Simulation summary

crystal  space group  system  theory  remark  result
amorphous In-Ga-Zn oxide (In:Ga:Zn = 5:1:6)  -  Zn atom (neighbours O at 1.87, 1.89 and 1.99 Å; nearest metal Zn at 2.66 Å; 2.62 Å from the defect) at an O vacancy (charge +2; the missing O was bonded to 2 In and 2 Zn; nearest metals In at 2.5 Å, Zn at 2.6 Å, Zn at 2.6 Å, Zn at 2.6 Å and In at 2.7 Å)  LAK ΔSCF on r²SCAN geometries  not checked against measurements; a learned potential made the glass; without the cell's charged background, about 0.2 eV higher per unit of positive charge  Zn 2p BE shift vs. mean Zn BE of the defect-free film 0.91 eV
beta-Si3N4  P63/m  N on Si's site, net spin 1 μB at charge -4 and 0 μB at charge -5  DD-r²SCAN  one charge is never the lowest (negative U); the same atoms are lower as another defect; an unsure charge correction; such values missed their lab check  E_rel (q = -4, from the q = -5 geometry) 1.61 eV; S_HR in charge state -4, from the geometry of charge state -5 36; ħΩ (charge -4, -4/-5 configuration coordinate) 41 meV; E_rel (q = -5, from the q = -4 geometry) 1.39 eV; S_HR in charge state -5, from the geometry of charge state -4 29; ħΩ (charge -5, -4/-5 configuration coordinate) 44 meV
gas-phase dissociation GeMeF2⁻ → GeF2 + CH3⁻  -  -  ωB97M-V//ωB97X-D3(BJ)  not checked against measurements  dissociation energy at 0 K 3.41 eV
otherwise H-covered Si(001)-2×1  -  band of the symmetric Si-H stretch of SiH3 bonded to Si (one mode per cell) at the reacting site after the step Si2H6(g) → SiH3* + SiH3* (at neighbouring atoms of two dimers in one row (bare Si and bare Ge)), 2.4 nm² cell  r²SCAN+rVV10  the product may have lower forms  mean bond length ⟨r⟩ of the stretching bonds 1.487 Å; longitudinal Cartesian force constant between the bonded atoms 16.4 eV/Å²
OH-terminated m-HfO₂(1̄11) (terminal OH: 2.3 nm⁻², bridging OH: 2.3 nm⁻²)  -  C atom (in C6H18HfN3; bonded to 3 H and N; one of 6 alike) of the adsorbed product of the step O-H* + HfCp(NMe2)3 → O-Hf(NMe2)3* + CpH, coverage = 0.76/nm2  PBEsol ΔSCF on r²SCAN+rVV10 geometries  not checked against measurements; the product may have lower forms  C 1s core-level shift relative to C bonded to 3 H and one N in gas-phase CpHf(NMe2)3 -0.04 eV
t-ZrO₂ (110) slab in vacuum (P42/nmc, 4 cation layers)  -  indexed with a = 3.6 Å, b = 3.6 Å, c = 5.2 Å, 2 × (O → 2 F) per 26 Å² surface cell on each side  one-shot HSE06 on r²SCAN+rVV10 orbitals and geometries  not checked against measurements  total energy of the corresponding bulk phase relative to the bulk m-phase (P21/c) 96.6 meV per cation
the gas-phase ligand exchange IrCl3 + Zn(C2H5)2 → Ir(C2H5)Cl2 + Zn(C2H5)Cl  -  -  PW6B95-D3(BJ)//ωB97X-D3(BJ)  not checked against measurements; strong spin-orbit coupling is left out  activation enthalpy ΔH‡ at 298 K for the triplet pathway from isolated reactants -60.1 kJ mol⁻¹
InGaZnO₄ quenched into the amorphous state at 270 K ps⁻¹  -  24 In atoms, pristine structure from quench run 2  r2SCAN  not checked against measurements; a learned potential made the glass  standard deviation of per-atom In 1s binding-energy shifts in the initial-state approximation 0.25 eV; lowest In 1s binding energy relative to the mean over In atoms (initial state) -0.56 eV; highest initial-state In 1s core-level shift (CLS) with respect to the atoms' mean binding energy 0.56 eV
fcc Rh(111) / 6 atomic planes of Ta-terminated anti-CdI2-type Ta2N(0001) / fcc Rh(111) junction  -  bottom-to-top order, 4:3:4 commensurate interface supercell (surface cells per layer), max. strain 0.6%, layer-to-layer twist of close-packed rows 30°, then 30°, top and bottom electrodes aligned  r2SCAN  an idealized interface  bottom Rh net Bader charge per unit interface area -6.6 e/nm²; total Bader net charge of the Ta₂N divided by cross-sectional area 13.3 e/nm²; Bader charge transfer per unit area, top Rh (positive when this Rh donates electrons) -6.7 e/nm²
gas-phase dissociative ionization e⁻ + PH2(NHtBu) → PH(NHtBu) + H⁺ + 2 e⁻  -  -  PBE0-D3(BJ)//ωB97X-D3(BJ)  not checked against measurements  thermodynamic energy threshold E_thr at 0 K 16.67 eV
the aqueous reaction H2O + H12N4O2Si4 (SMILES O[Si]1(O)N[SiH2]N[SiH2]N[SiH2]N1) → Si(OH)3(NHSiH2NHSiH2NHSiH2NH2)  -  undissociated molecules at 1 mol/L in pure water, no explicit solvent  ωB97M-V/C-PCM//B3LYP-D4  checked against only a few measurements  free energy of reaction ΔG_r (T = 25 °C) -15.2 kJ mol⁻¹
a bilayer of α-In2Se3 (fourfold side down) on α-In2Se3 (fourfold side up) in AcBbA BcCaB stacking  -  at -1% biaxial strain, sites lettered from the bottom, anions in capitals  rev-vdW-DF2  not checked against measurements; a layer's own planes slip at some shifts, so it may keep its form only by symmetry  Δφ (electrostatic potential in vacuum, above minus below) -14.3 mV; rigid-layer shear mode frequency 11.6 1/cm; interlayer breathing frequency ω_LB in the rigid-layer model 21.0 1/cm; electrostatic potential offset Δφ of the upper layer relative to the lower (averaged over atomic positions) -14.6 mV
loss of N(CH₃)₂ from surface-bound AlH₂(N(CH₃)₂), giving AlH₂* + N(CH₃)₂*, on Al/Ir-terminated IrAl(110)  -  -  optB88-vdW//rev-vdW-DF2  this method puts whole depositions too far uphill; a bond is so stretched that an adsorbate may be little more than its pieces  energy change of the surface reaction, each species adsorbed on its own 0.68 eV
amorphous mixed oxide of indium, gallium and zinc in the atomic proportions 1:1:2  -  In atom (neighbours O at 1.99, 2.10, 2.13, 2.14 and 2.16 Å; nearest metal Zn at 3.03 Å; 4.24 Å from the defect) at interstitial H (charge 0; as H on metal; nearest metals Zn at 1.7 Å, In at 2.2 Å, Zn at 2.4 Å, Zn at 2.6 Å and Zn at 3.2 Å)  HSE06 on r²SCAN geometries  a learned potential made the glass; the structure isn't a minimum in HSE06; this form is never the stable one in HSE06  s-projected atomic spin population (PAW sphere) -0.001 electrons; p spin population ρ_p inside the atom's PAW sphere 0.001 electrons; n_d↑ − n_d↓ in the atom's PAW sphere 0.001 electrons
hole-induced peroxide defect (self-trapped holes, net charge +2) in amorphous In-Ga-Zn oxide of atomic ratio In:Ga:Zn = 4:1:1  -  -  HSE06  a learned potential made the glass; not checked against measurements, and a related check on crystals missed  standard deviation of the transition level ε(+2/0) over sites at the valence band maximum 0.08 eV; standard deviation of the (+2/0) charge transition level above the VBM, across sites at the top of the valence band 0.09 eV
gas-phase dissociative ionization e⁻ + SeMe(CF3) → SeMe + CF3⁺ + 2 e⁻  -  -  r²SCAN-D4//ωB97X-D3(BJ)  not checked against measurements  thermodynamic energy threshold E_thr at 0 K 11.73 eV
zinc-blende GeSi  -  substitutional Bi impurity at the Ge site (Bi_Ge), ordered cell, defect charge +1, defect density 1e20 cm⁻³, scattering by free carriers not included  HSE06 (partly with r²SCAN force constants) + T-matrix and Boltzmann transport  the same calculation in r2SCAN missed its lab check on dopants that give free carriers; the real, disordered material conducts heat much less well  κ_L (300 K, defect mass perturbation only) 46.6 W/(m·K); lattice thermal conductivity κ_L at room temperature including only the force-constant perturbation of the defect 107 W/(m·K)
wurtzite gallium nitride  P6₃mc  substitutional Gd impurity at the Ga site (Gd_Ga), direction-averaged, at a neutral defect density of 1e20 cm^-3  HSE06 (partly with r²SCAN force constants) + T-matrix and Boltzmann transport  the same calculation in r2SCAN missed its lab check; from a small supercell, whose images affect the defect strongly  phononic thermal conductivity k_ph at 200 K 133 W/(m·K); phononic thermal conductivity k_ph at 400 K 80.0 W/(m·K); phononic thermal conductivity k_ph at 600 K 59.0 W/(m·K)
CNC(CH₂)NC* dissociation to CH₂CNC* + CN* on CN-precovered Ru(0001) (3.9 CN nm⁻²)  -  surface cell area 1.02 nm²  r²SCAN+rVV10//rev-vdW-DF2  the same calculation in rev-vdW-DF2 missed its lab check on clean surfaces' barriers  ΔE_a,app (covered − clean), with gas-phase reference states 0.74 eV
the reaction C2H2* → CHC* + H* on Al-terminated θ-CuAl2(001) precovered with 13.7 O per nm²  -  1.46 nm² cell  harmonic transition-state theory on r²SCAN+rVV10//rev-vdW-DF2  the same calculation in rev-vdW-DF2 missed its lab check on clean surfaces' barriers; the layer has a lower arrangement that the search missed; the surface itself rearranges; counts from the reactant's rearranged layer; may include a further rebuilding of the surface  log10 of the probability of reaction per impinging gas molecule at 300 °C, provided the layer does not block it -5.5
aqueous conversion of [In(NH3)2(OH)(H2O)3]²⁺ (distorted octahedral, singlet) to [In(NH3)2(OH)(H2O)4]²⁺ (pentagonal bipyramidal, singlet)  -  equation balanced using liquid H2O  r²SCAN-D4/SMD//B3LYP-D4 with no outer waters  not checked against measurements  ΔG° at 25 °C 20.0 kJ mol⁻¹
4H-silicon carbide  -  N at an interstitial site (Nᵢ), lowest-energy structure on the migration pathway  PBEsol  a rival form or path lies close; not checked against measurements  relaxation volume in charge state -1 with the Fermi level at the valence band maximum 10.3 Å3; V_rel (q = -1, E_F = CBM) 10.2 Å3
α-aluminum oxide  R3̄c  Zn-C pair (Zn_Al–C_Al), charge 0, atom: Zn with 6 O at 1.91 to 2.19 Å, part of the defect  r2SCAN  -  Zn Bader charge q (ground state) 1.37 e
gas-phase dissociative ionization e⁻ + AlHPh → AlPh⁺ + H + 2 e⁻  -  -  r²SCAN-D4//ωB97X-D3(BJ)  not checked against measurements  thermodynamic energy threshold E_thr at 0 K 9.53 eV